Simulation summary

We ran binary-encounter-Bethe (BEB) theory on G0W0 levels//ωB97X-D3(BJ) on gaseous GaF3(OMe2) (name: (dimethyl ether)trifluorogallium) (remark: this method missed its lab check) and found that its total electron ionization (EI) cross-section maximum is 13.4 Å².
When one impact of a neutral 50 eV Ar atom on pristine TiN(100) (along the surface normal, targeted 0.1 Å off the highest Ti atom, path 0.10 Å from Ti (0.2 Å deep) and 0.10 Å from N (2.2 Å deep), 0 K slab, depth zero at the host's highest atom, positive downward) is calculated with r2SCAN molecular dynamics (remark: one trajectory, not a mean), the potential energy gain after 147 fs is 28.04 eV and the potential energy gain after 353 fs is 20.52 eV.
When the band of the Ga-O stretch of OH bonded to Ga (mixed with the bend of OH bonded to two Zn; the lower in wavenumber of 2 such; 2 modes per cell) at the reacting site before the step O-H* + HfCl4 → O-HfCl3* + HCl on InGaZnO4 (amorphous, surface OH: 6.9 nm⁻²) (cell area 1.2 nm²) is calculated with PBEsol (remark: not checked against measurements; one small patch, and a learned potential made the glass; rough, from few k-points), the in-plane infrared intensity Ix + Iy per cell is 44 km/mol.
When an In atom (bonded to 6 O; 2.88 Å from the defect) at interstitial H (charge +1; as a hydroxyl; nearest metals Zn at 2.4 Å, Zn at 2.4 Å, Zn at 2.5 Å, Zn at 2.8 Å and Zn at 2.8 Å) in In-Zn-O in the amorphous phase (In:Zn at. ratio 1:5) is calculated with HSE06 on r2SCAN geometries (remark: such values missed their lab check, which had only other elements; a learned potential made the glass), the ¹¹⁵In NMR quadrupolar coupling parameter C_Q is -156 MHz.
When SiH3Cl* → SiH2Cl* + H* on Ni-precovered, Si-terminated NiSi2(111) (15.6 Ni/nm²) (surface cell area 1.15 nm²) is calculated with r2SCAN+rVV10//rev-vdW-DF2 (remark: the same calculation in rev-vdW-DF2 missed its lab check on clean surfaces' barriers; it binds differently on the clean surface), the transition-state energy relative to that on the clean surface, both referenced to the gas phase is -2.30 eV.
When the first transition state in the aqueous cleavage of the Si-Si bond of SiH(SiH3)2-SiH3 (a cluster model of silicon) by OH⁻ (6 further explicit waters, etchant at 1 mol/L, associative path; at this point: Si-O forms) is calculated with ωB97M-V/SMD//B3LYP-D4, the Wiberg bond index of the Si–Si bond to the leaving group is 0.88, the IAO net charge q(Si) of the central atom is 0.19 e, the IAO charge on the leaving Si is 0.25 e and the WBI(Si–O, forming) is 0.18.
When an O atom (bonded to 2 Si at 1.62 to 1.64 Å with an angle of 146°; 4.3 Å from the defect's centre; 0.5 Å into the amorphous SiO2 from the interface) at a Si vacancy with added 2 H (charge -1; spin moment 1 μB; 3.4 Å into the Si from the interface) in a stack of model structure 3 for the SiO2-on-Si(001) system is calculated with PBEsol ΔSCF on HSE06 geometries (remark: atoms' shifts narrowly missed their lab check; one small model of the interface), the initial-state O 1s CLS vs. the mean line of the defect-free a-SiO2 interior is -0.23 eV and the final-state contribution to the O 1s core-level shift relative to the mean line inside defect-free amorphous SiO2 is -0.90 eV.
We ran r2SCAN on an added silver atom in borosilicate glass with B:Si = 4:15 (Fermi energy at midgap) (remark: not checked against measurements; the glass is a bond-switching model) and found that its equilibrium charge state is 1 e.
When a suspended (100)-oriented film, 0.75 nm in thickness, of OsAl (Pm-3m, no. 221) (5-atomic-layer slab with two Al-terminated surfaces) is calculated with PBEsol on rescaled r2SCAN geometries (remark: not checked against measurements), the energy per atom relative to the bulk crystal at 0 K (excess atoms referenced to Al metal) is 0.237 eV per atom and the 0 K surface excess energy per nominal area with a metallic Al reservoir for off-stoichiometric atoms is 1.06 J m-2.
When a Co_La center in hexagonal lanthanum oxide (net magnetization 5 μB (q = +3), 6 μB (q = +2)) is calculated with HSE06 + one-dimensional multiphonon theory (remark: the same atoms are lower as another defect; may be a broken-symmetry spin state; the spin is unsure; the host also self-traps holes; from an extrapolated curve; such values missed their lab check badly, and real capture can be far faster), the hole trapping cross-section at room temperature, direct multiphonon mechanism, trap charge +2 before capture is 2.3e-19 cm², the hole trapping cross-section at 150 K, direct multiphonon mechanism, trap charge +2 before capture is 6.8e-21 cm², the hole trapping cross-section at 450 K, direct multiphonon mechanism, trap charge +2 before capture is 1.1e-18 cm², the hole capture coefficient Cp at room temperature by direct multiphonon capture, initial charge state +2 is 1.8e-12 cm³/s and the Ea of the hole-capture cross-section σp(T) around 300 K (initial charge state q = +2) is 0.11 eV.
When the gas-phase dissociative ionization e⁻ + ZrCp(NH2)2 → ZrCp(NH2)⁺ + NH2 + 2 e⁻ is calculated with CCSD(T)//ωB97X-D3(BJ) (remark: not checked against measurements), the thermodynamic energy threshold E_thr at 0 K is 10.19 eV.
When the (N_O + Hf_Ga) complex in beta-gallium oxide (C2/m, no. 12) (minimum-energy configuration at every charge state) is calculated with DD-r2SCAN (remark: not checked against measurements), the Ω_rel at q = 0 is 10.7 Å^3, the biaxial strain coefficient of the formation energy, (001) plane, tensile strain positive, charge state q = 0 is -194 meV/% and the formation energy change per unit tensile strain under [100] uniaxial stress, defect charge 0 is -47 meV/%.
We ran LAK on r2SCAN geometries on an O atom (bonded to 2 Ga and 1 Zn at 1.84 to 1.94 Å) in amorphous oxide with a metal composition of In:Ga:Zn = 1:4:1 (quenched structure 8, no defects) (remark: such values missed their lab check; a learned potential made the glass) and found that its ¹⁷O QCC (C_Q) is 5.16 MHz.
When SiHCl2 on IrSi(011) (axes b < a < c), Si termination, precovered with 5.1 F per nm² (surface cell area 1.57 nm²) is calculated with RPBE//rev-vdW-DF2 (remark: the same calculation in rev-vdW-DF2 missed its lab check on clean surfaces), the E_form (ref. HCl(g), SiH4(g), H2(g)) is -1.49 eV.
When a layer of atomic F on the Si/Ti-terminated C54-TiSi2(131) surface (axes a < b < c, 5.4 F atoms/nm²) is calculated with BEEF-vdW on rescaled rev-vdW-DF2 geometries (remark: the same calculation in rev-vdW-DF2 missed its lab check on pure metals), the average adsorption energy per F atom relative to HF(g) − ½ H2(g), negative if exothermic is -1.50 eV.
When a ferroelectric Pca2_1 HfO2(111) film sandwiched between Ru(0001) electrodes under short-circuit conditions (6 cation planes thick, hcp Ru strained to fit the film, abrupt single-domain model, polarization counted from cubic fluorite, with 1/2 O removed and 1/2 N added for each outermost cation at its top interface, polarized away from the top interface) is calculated with TASK on r2SCAN+rVV10 geometries (remark: not checked against measurements), the shift in the top-electrode electron injection barrier, referenced to the stoichiometric interface is -0.11 eV.
We ran r2SCAN with half a core hole on an O atom (of a hydroxyl; neighbours In at 2.25 Å (which has 5 O), In at 2.27 Å (5 O), In at 2.51 Å (7 O); H at 0.979 Å; 0.98 Å from the defect) at interstitial H (charge +1; as a hydroxyl; nearest metals Zn at 2.5 Å, In at 2.5 Å, In at 2.8 Å, In at 2.9 Å and Ga at 2.9 Å) in amorphous In-Ga-Zn oxide (In:Ga:Zn = 3:1:2) (1 eV broadening, energy scale calibrated to ZnO's measured peak) (remark: not checked against measurements; a learned potential made the glass) and found that its oxygen K-edge photoabsorption cross section at peak 1 of 3 is 0.78 Mb, its peak absorption cross section at the oxygen K edge (2nd peak out of 3) is 0.77 Mb and its O K-edge XANES peak cross-section (peak 3 of 3) is 1.25 Mb.
When Al on Hf's site next to Al on Hf's site in monoclinic HfO2 (P21/c) (net spin 2 μB at charge +2 and 1 μB at charge +1) is calculated with HISS (remark: the same atoms are lower as another defect), the mass-weighted atomic displacement between the relaxed +2 and +1 charge states is 3.64 amu^½ Å and the ΔR_max between charge states +2 and +1 is 0.36 angstrom.
We ran r2SCAN + T-matrix on Cl on P's site in zinc-blende AlP (F-43m) (charge +2) (remark: not checked against measurements; the defect's scattering is probably a little low; a charged defect's resonance can depend on the cell's size) and found that its ν_res, lowest resonant scattering frequency of phonons, sharp or broad, from phase shifts is 2.5 THz.
We ran collision theory for hard spheres 5 Å across on the vapor-phase conversion of WHCl4 and BH3 into WH2Cl3 and BH2Cl by exchange of ligands (remark: not checked against measurements; no saddle was found, and the real rate may be far lower) and found that its upper limit to log₁₀ k at 100 °C (high-pressure limit, k in cm³ molecule⁻¹ s⁻¹) is -9.2, its upper limit to log₁₀ k at 200 °C (high-pressure limit, k in cm³ molecule⁻¹ s⁻¹) is -9.2, its upper limit to log₁₀ k at 300 °C (high-pressure limit, k in cm³ molecule⁻¹ s⁻¹) is -9.1 and its upper limit to log₁₀ k at 400 °C (high-pressure limit, k in cm³ molecule⁻¹ s⁻¹) is -9.1.
When an O atom (bonded to 4 In; 3.64 Å from the defect) at an O vacancy holding two H (charge +2; as one H on metal and a hydroxyl; the missing O was bonded to 2 In and 1 Ga; nearest metals Ga at 1.8 Å, In at 2.0 Å, In at 2.3 Å, In at 3.2 Å and In at 3.5 Å) in amorphous In-Ga-Zn oxide (In:Ga:Zn = 10:1:1) is calculated with LAK on r2SCAN geometries (remark: such values missed their lab check; a learned potential made the glass), the ¹⁷O QCC (C_Q) is 1.56 MHz.
We ran HISS on F on O's site in amorphous Ga-Zn oxide (Ga:Zn = 1:1) (at an O site originally bonded to Ga at 1.84 Å, Ga at 1.89 Å, Zn at 1.91 Å) (remark: a learned potential made the glass; not checked against measurements; one site in one model; one of its charges may have a lower form; includes a lasting rearrangement of the glass) and found that its Ec − ε(1+/1-) is 0.16 eV.
We ran r2SCAN+rVV10 on the reaction O-Sn(NMe2)(OH)2* + H2O → O-Sn(OH)3* + HNMe2 (co-reactant's ligand exchange; following O-H* + Sn(NMe2)4 → O-Sn(NMe2)3* + HNMe2 and then O-Sn(NMe2)3* + H2O → O-Sn(NMe2)2(OH)* + HNMe2 and then O-Sn(NMe2)2(OH)* + H2O → O-Sn(NMe2)(OH)2* + HNMe2; the grafted Sn is bonded to one O of the surface) on OH-terminated α-cristobalite SiO2(101) with 4.9 OH nm⁻² as single silanols (1.63 nm² supercell) and found that its saddle-point distance R(H···N) of the bond formed in the reaction is 1.37 angstrom, its saddle-point distance R(Sn···O) of the bond formed in the reaction is 2.22 angstrom, its TS bond length of the scissile O-H bond is 1.17 angstrom, its TS bond length of the scissile Sn-N bond is 2.12 angstrom and its imaginary wavenumber of the transition state (lower limit) is 940 cm⁻¹.
When the C interstitial at SiO2/4H-SiC interfaces on the two polar faces (a-SiO2/4H-SiC(000-1) C-face, interface 2, 4.5 Å into the a-SiO2, q = +2: 1 O + 1 Si neighbours, q = -2: 1 O + 2 Si neighbours) is calculated with TASK (remark: one site in one model; one charge is only metastable; includes a wider rearrangement of the stack; not converged with the cell's size; the same calculation in HSE06 missed its lab check), the trap energy ET − EV for the +2/+1 transition, with EV of 4H-SiC is -0.05 eV.